r2SCAN+rVV10 gives the clean Rh(111) surface after uptake of 8.0 I atoms/nm² (0.75 nm² cell) (remark: r2SCAN+rVV10's magnetism here may be an artefact) a mean Bader charge before the modification (surface Rh bonded to 1 I of the added atoms) of -0.05 e, a mean Bader charge after the modification (surface Rh bonded to 1 I of the added atoms) of 0.01 e, a mean length of the intact back bonds to Rh before the modification (surface Rh bonded to 1 I of the added atoms) of 2.668 Å and a mean length of the intact back bonds to Rh after the modification (surface Rh bonded to 1 I of the added atoms) of 2.671 Å.